Simulation summary

## hexagonal Ti₃ZnN (P6₃/mmc), neutral vacancy on the Ti sublattice (VTi), 30-atom cell, from the pure elements
GGA-PBEsol results
formation energy: 3.43 eV

## AgSn4Sb5 (I4/mmm), neutral Sn-on-Ag antisite, 50-atom cell, from the pure elements
GGA-PBEsol results
formation energy: -0.62 eV

## tetragonal K₂TiFeO₆ (P4mm), neutral vacancy on the Fe sublattice (VFe), 40-atom cell, from the pure elements
GGA-PBEsol results
remark: doubtful
formation energy: 4.40 eV

## monoclinic MgScZn₃ (P2₁/m), neutral Sc self-interstitial (Scᵢ), 40-atom cell, from the pure elements
HSE results
remark: doubtful: it includes the strain energy of another functional's geometry
formation energy: 2.08 eV

## Hf3Zr2N5 (Cm), neutral Zr vacancy (site 2 of 2), 30-atom cell, from the pure elements
PET-MAD-S 1.6 (machine-learned potential) results
formation energy: 2.91 eV

## hexagonal Hf₅Ga₃ (P6₃/mcm), neutral Ga self-interstitial (Gaᵢ), 32-atom cell, Ga-rich
optB88-vdW results
remark: doubtful: it includes the strain energy of another functional's geometry
formation energy: 0.42 eV

## orthorhombic CuGaSiO₄ (I2₁2₁2₁), neutral vacancy on the O sublattice (VO) (next to 1 Ga and 1 Si), 28-atom cell, from the pure elements
MS-PBEl results
remark: doubtful: it includes the strain energy of another functional's geometry
formation energy: 3.12 eV

## orthorhombic Ca₂Ni₂GaC (Immm), neutral antisite Ga on the Ca sublattice (GaCa), 24-atom cell, from the pure elements
GGA-PBEsol results
formation energy: 1.84 eV

## cubic RuSn (Pm3̄m), neutral vacancy on the Sn sublattice (VSn), 32-atom cell, Sn-rich
rVV10 results
remark: doubtful: it includes the strain energy of another functional's geometry
formation energy: 0.76 eV

## trigonal Pt₃TeS₂Se₃ (P3m1), neutral antisite Pt on the Se sublattice (PtSe) (site 2 of 3), 36-atom cell, from the pure elements
HSE06+D3(BJ) results
remark: doubtful: it includes the strain energy of another functional's geometry
formation energy: 1.46 eV

## hexagonal Zr₄AuSnC₂ (P6̄m2), neutral C self-interstitial (Cᵢ), 32-atom cell, from the pure elements
GGA-PBEsol results
formation energy: 0.84 eV

## tetragonal Sc₄TiN₅ (I4/mmm), neutral vacancy on the Ti sublattice (VTi), 50-atom cell, from the pure elements
HSE results
remark: doubtful: it includes the strain energy of another functional's geometry
formation energy: 4.05 eV

## orthorhombic Ag₁₁CuSn₃Sb (Pmm2), neutral Ag self-interstitial (Agᵢ), 32-atom cell, from the pure elements
r²SCAN+D3(BJ)-ATM results
formation energy: 1.49 eV

## rhombohedral Ga₈P₇As (R3), neutral vacancy on the P sublattice (VP) (site 1 of 3), 32-atom cell, from the pure elements
GGA-PBEsol results
formation energy: 2.30 eV

## trigonal Hf₂TiSnS₈ (P3m1), neutral antisite Ti on the Hf sublattice (TiHf) (site 1 of 2), 36-atom cell, from the pure elements
optB86b-vdW results
remark: doubtful: it includes the strain energy of another functional's geometry
formation energy: 0.95 eV

## hexagonal CuGe (P6₃/mmc), neutral vacancy on the Ge sublattice (VGe), 32-atom cell, Ge-rich
HSE results
remark: doubtful: it includes the strain energy of another functional's geometry
formation energy: 0.78 eV

## In5AlAs3Sb3 (Pm), neutral As vacancy (site 1 of 3), 24-atom cell, from the pure elements
r²SCAN results
formation energy: 2.44 eV

## orthorhombic RaAg₂SnSe₄ (I222), neutral antisite Se on the Sn sublattice (SeSn), 32-atom cell, from the pure elements
TM results
remark: doubtful: it includes the strain energy of another functional's geometry
formation energy: 2.67 eV

## tetragonal Cs₂IrClBr₅ (I4mm), neutral antisite Cl on the Br sublattice (ClBr) (site 2 of 2), 36-atom cell, from the pure elements
LDA results
remark: doubtful: it includes the strain energy of another functional's geometry
formation energy: -0.09 eV

## triclinic Hf₆C₃N₂O (P1̄), neutral vacancy on the Hf sublattice (VHf) (next to 3 C and 3 N), 36-atom cell, from the pure elements
HSE results
remark: doubtful: it includes the strain energy of another functional's geometry
formation energy: 4.56 eV

## orthorhombic Cu₆InSi (Pmm2), neutral vacancy on the In sublattice (VIn), 32-atom cell, from the pure elements
GAM results
remark: doubtful: it includes the strain energy of another functional's geometry
formation energy: 1.64 eV

## Mg4Ga2N (I41/amd), neutral Mg vacancy (9-fold site), 28-atom cell, from the pure elements
r²SCAN results
formation energy: 1.44 eV

## trigonal MgCd₅Se₂Te₄ (P3m1), neutral vacancy on the Cd sublattice (VCd) (site 5 of 5), 36-atom cell, from the pure elements
r²SCAN results
formation energy: 3.66 eV

## cubic BaIrP (P2₁3), neutral Xe interstitial (Xeᵢ), 48-atom cell, from the pure elements
r²SCAN+SOC results
remark: doubtful: it includes the strain energy of another functional's geometry
formation energy: 7.85 eV

## orthorhombic MoPd₅ (Cmmm), neutral vacancy on the Pd sublattice (VPd) (site 2 of 3), 36-atom cell, Mo-rich
r²SCAN+D3(BJ)-ATM results
formation energy: 1.64 eV

## MoCu3Te4 (P-43m), neutral Te vacancy, 32-atom cell, from the pure elements
GGA-PBEsol results
formation energy: 2.80 eV

## ScNbB3 (Cmcm), neutral Nb vacancy, 50-atom cell, from the pure elements
HSE results
remark: doubtful: it includes the strain energy of another functional's geometry
formation energy: 5.76 eV

## orthorhombic TaNbCu₂Al₂ (Amm2), neutral antisite Nb on the Al sublattice (NbAl) (next to 2 Al, 4 Cu, 3 Nb and 3 Ta), 36-atom cell, from the pure elements
r²SCAN+SOC results
remark: doubtful: it includes the strain energy of another functional's geometry
formation energy: 1.65 eV

## monoclinic CaLaAgSe₃ (P2₁/m), neutral vacancy on the Ca sublattice (VCa), 24-atom cell, from the pure elements
optB88-vdW results
formation energy: 5.65 eV

## monoclinic KMgAgS₂ (P2/c), neutral O interstitial (Oᵢ), 40-atom cell, from the pure elements
LDA results
remark: doubtful: it includes the strain energy of another functional's geometry
formation energy: -1.71 eV

## Y6P5As (C2/m), neutral P vacancy (site 1 of 3), 36-atom cell, from the pure elements
PET-OMat-S (machine-learned potential) results
formation energy: 2.95 eV

## orthorhombic AlSi₂O₆ (C222), neutral vacancy on the Al sublattice (VAl), 36-atom cell, from the pure elements
PET-OMat-S (machine-learned potential) results
formation energy: 13.27 eV